{"formula": "monolayer ZrS2 on a polar monolayer of CuBiP2S6", "case": "√3×√3 on 1×1 cells, rotated by 30°, the polar layer strained to fit, the polar layer's dipole away from ZrS2, which lies on its side without the Cu", "xc": "r2SCAN+rVV10", "remark": "not checked against measurements", "valence band offset (ZrS₂ VBM minus polar-layer VBM) [eV]": -0.362, "vacuum-aligned VBM of ZrS₂ (vacuum taken below the polar layer) [eV]": -6.484, "conduction band discontinuity, Ec(ZrS₂) − Ec(polar layer) [eV]": -1.124, "ZrS₂ CB edge vs. vacuum below the polar layer [eV]": -4.947}
{"formula": "second transition structure in the aqueous cleavage of the Ge-Si bond of Ge(SiH₃)₂(OH)-SiH₃ (a cluster model of SiGe) by HF₂⁻ in the presence of NH₄⁺", "case": "3 further explicit waters, etchant at 1 mol/L, its parts already together, direct path with no adduct; at this point: 2 H transfers", "xc": "B3LYP-D4/C-PCM", "d(Ge–Si) for the bond to the leaving group [Å]": 3.972, "absolute value of the imaginary frequency [cm-1]": 1038}
{"formula": "pristine cobalt (0001) substrate", "case": "Ti atom (in Cl3Ti; bonded to 3 Cl, and to 2 Co of the surface) of the adsorbed product of the step TiCl4 → TiCl3* + Cl*, at a coverage of 1.19/nm²", "xc": "r2SCAN ΔSCF on r2SCAN+rVV10 geometries", "remark": "its lab check passed, but had no case like this; its calibration, in a metal, may not carry over; the product may have lower forms; about the mean of a spin-split line; less sure for a transition metal in a compound", "Ti 2p3/2 core-level binding energy relative to EF (calibrated against one experimental peak) [eV]": 454.44}
{"formula": "prereaction complex for gas-phase formation of InCl₃ and HF from InCl₂F and HCl by protonolysis", "case": "singlet state", "xc": "PBE0-D3(BJ)//ωB97X-D3(BJ)", "remark": "not checked against measurements", "relative enthalpy at 298 K (vs. separated reactants) [kJ mol⁻¹]": -44.0}